Computed values

- amorphous In-Ga-Zn-O (In:Ga:Zn = 2:3:1), H atom (of a hydroxyl; nearest O at 0.969 and 1.94 Å; its O has Ga at 2.05 Å (which has 5 O), Ga at 2.09 Å (6 O), In at 2.38 Å (5 O)) at interstitial H (charge -1; as a hydroxyl; nearest metals Ga at 2.3 Å, Ga at 2.4 Å, Ga at 2.5 Å, In at 2.5 Å and In at 2.8 Å): HSE06 on r2SCAN geometries (remark: such values missed their lab check, which had only other elements; a learned potential made the glass; it may ionize in a larger cell; metals trap two of the electrons, and in HSE06 such forms are almost never as stable as charge +1) ²H quadrupole coupling C_Q (eQV_zz/h) 0.282 MHz, EFG asymmetry parameter η 0.02